Task: estimate the DFT (r2SCAN) result for an oxygen divacancy (V_{O}–V_{O}) in monoclinic HfO2 (O sites: CN = 4 to Hf, d_avg = 2.20 Å, and CN = 3 to Hf, d_avg = 2.08 Å, M = 1 μB (q = +1), 0 μB (q = 0)).
Answer: offset ΔQ of the potential energy curve minima for charge states +1 and 0 2.90 amu^½ Å and largest atomic displacement between the +1 and 0 charge states 0.14 Å

Task: estimate the RPBE result for a single O adatom on V(110) (remark: the same calculation in r2SCAN+rVV10 missed its lab check on barriers; the slab's magnetism may be an artefact).
Answer: minimum activation energy for surface diffusion by hopping 0.491 eV